Computed values

SiH3(NMe2) adsorbed on dried amorphous SiO2, with strained, exposed Si and 1.4 free OH per nm² (adsorbed as the whole molecule, 0.69 per square nanometre) was studied in r²SCAN+rVV10 (remark: one small patch, and a learned potential made the glass; the surface is metastable, as it has a lower form; at best metastable, as a reacted form is lower in r2SCAN+rVV10), where its Q_Bader(adsorbate), net equals 0.06 e and its adsorption-induced vacuum level shift equals -0.89 eV.
Within rev-vdW-DF2, CCHCHCC adsorbed on Ru(10-11) is found to have an adsorbate net charge from Bader charge analysis of -1.08 e, an adsorption-induced work function change at a coverage of one adsorbate per 0.93 nm² of -0.50 eV and a wavenumber of the stiffest harmonic adsorbate mode of 3086 cm-1.
NH-precovered Rh(211) (9.4 NH per nm²) with adsorbed NH2NH (surface cell area 1.07 nm²) was studied in rev-vdW-DF2, where its adsorbate net charge from Bader charge analysis equals -0.19 e, its adsorption-induced work function shift Δφ equals -0.01 eV and its wavenumber of the stiffest harmonic adsorbate mode equals 3405 cm-1.
Within r²SCAN+rVV10, AlCl3 adsorbed on β-Si3N4(10-10) with 4.5 NH2 and 4.5 NH per nm² (coverage 0.76 per nm², intact) is found to have a Q_Bader(adsorbate), net of -0.02 e and an adsorption-induced vacuum level shift of 1.35 eV.
Within r²SCAN+rVV10, SOCl2 adsorbed on bare Si(100), with buckled dimers (p(2×2)) (coverage 0.85 per nm², intact) (remark: at best metastable, as a reacted form is lower in r2SCAN+rVV10; a bond of the surface opens; some Bader basins are ill defined) is found to have a Q_Bader(adsorbate), net of -1.74 e.
Within r²SCAN+rVV10, pyrrole adsorbed on TiN(111), with a full layer of NH in the places of the next N (adsorbed as the whole molecule, 1.08 per square nanometre) (remark: an idealized termination) is found to have a Q_Bader(adsorbate), net of -0.03 e and a ΔWF on adsorption of 0.80 eV.
Within rev-vdW-DF2, Al(CH3)Br(ads) on Mo(321) (remark: some starts fell apart, so it may be short-lived) is found to have an adsorbate net charge from Bader charge analysis of -0.07 e, an adsorption-induced work function change at a coverage of one adsorbate per 1.11 nm² of -0.32 eV and a wavenumber of the stiffest harmonic adsorbate mode of 2905 cm-1.
atomic Cl adsorbed on fluorinated β-Ga2O3(010), with 2.9 terminal F and 8.7 bridging F per nm² (adsorbate density 0.73 nm^-2) was studied in r²SCAN+rVV10 (remark: the surface is metastable, as it has a lower form), where its Q_Bader(adsorbate), net equals -0.04 e, its adsorption-induced vacuum level shift equals -0.26 eV and its absolute value of the Hirshfeld magnetic moment on the adsorbate equals 0.74 Bohr magnetons.
Within r²SCAN+rVV10, atomic O adsorbed on chlorinated monoclinic HfO2(-111), with 2.3 terminal Cl and 6.9 bridging Cl per nm² (adsorbate density 0.76 nm^-2) (remark: a bond of the surface opens) is found to have a Q_Bader(adsorbate), net of -1.33 e, an adsorption-induced vacuum level shift of -0.38 eV and an absolute value of the Hirshfeld magnetic moment on the adsorbate of 0.00 Bohr magnetons.
Within r²SCAN+rVV10, CHF3 adsorbed on Si0.5Ge0.5(100)-(2×1), with one Cl on each dimer atom (coverage 0.82 per nm², intact) (remark: one random arrangement of the alloy) is found to have a Q_Bader(adsorbate), net of -0.02 e and an adsorption-induced vacuum level shift of 0.40 eV.
Within r²SCAN+rVV10, Ta(NMe2)5 adsorbed on bare AlN(10-10) (adsorbed as the whole molecule, 0.59 per square nanometre) (remark: partly dissociated, with a bond stretched by over 18%; at best metastable, as a reacted form is lower in r2SCAN+rVV10) is found to have a Q_Bader(adsorbate), net of -0.44 e and an adsorption-induced vacuum level shift of -0.96 eV.
HfCl4 adsorbed on bare Ir(111) (coverage 0.98 per nm², intact) was studied in r²SCAN+rVV10, where its Q_Bader(adsorbate), net equals 0.00 e and its ΔWF on adsorption equals -0.03 eV.
Within rev-vdW-DF2, NH adsorbate on Ni-terminated δ-Ni2Si(100) (lattice axes b < a < c) is found to have an adsorbate net charge from Bader charge analysis of -1.10 e, an adsorption-induced work function change at a coverage of one adsorbate per 1.05 nm² of -0.27 eV and a wavenumber of the stiffest harmonic adsorbate mode of 3416 cm-1.
Within rev-vdW-DF2, CH3C(CH3)N(ads) on W(110) is found to have an adsorbate net charge from Bader charge analysis of -1.07 e, an adsorption-induced work function change at a coverage of one adsorbate per 1.14 nm² of -0.49 eV and a wavenumber of the stiffest harmonic adsorbate mode of 3025 cm-1.
CH3C(CH)O(ads) on Cu(111) was studied in rev-vdW-DF2, where its adsorbate net charge from Bader charge analysis equals -0.73 e, its adsorption-induced work function change at a coverage of one adsorbate per 0.9 nm² equals -0.44 eV and its wavenumber of the stiffest harmonic adsorbate mode equals 3050 cm-1.
Within rev-vdW-DF2, adsorbed Si3H8 on NiSi(111) (mixed Ni/Si termination, 2.6 Si/nm² preadsorbed) (surface cell area 1.16 nm²) is found to have an adsorbate net charge from Bader charge analysis of -0.05 e, an adsorption-induced work function shift Δφ of -0.09 eV and a wavenumber of the stiffest harmonic adsorbate mode of 2152 cm-1.